First-principles data

At the r²SCAN+rVV10 level, the band of the bend of SiH bonded to three Si (mixed with the bend of SiH bonded to Ge and two Si; 2 modes per cell) at the reacting site after the step SiH2Cl2(g) → SiHCl2* + H* (at two bonded surface atoms (bare Ge and bare Ge)) on otherwise H-covered Si(110) (1.3 nm² cell) (remark: the product may have lower forms) shows a harmonic wavenumber of the band's lowest mode of 616 cm-1 and a harmonic wavenumber of the band's highest mode of 650 cm-1.

At the r²SCAN+rVV10 level, the band of the Si-O stretch of OH bonded to Si (mixed with the motion of the slab's own bonds; symmetric Si-O stretch of OH bonded to Si; 4 modes per cell) at the reacting site before the step O-H* + HfCl4 → O-HfCl3* + HCl on amorphous SiO<sub>2</sub> surface with 4.1 OH groups per nm² (1.5 nm² cell) (remark: such values missed their lab check in r2SCAN+rVV10; one small patch, and a learned potential made the glass) shows a harmonic wavenumber of the band's lowest mode of 931 cm-1, a harmonic wavenumber of the band's highest mode of 981 cm-1, a harmonic wavenumber (as seen by a field normal to the surface) of 970 cm-1 and a harmonic wavenumber (as seen by a field parallel to the surface) of 950 cm-1.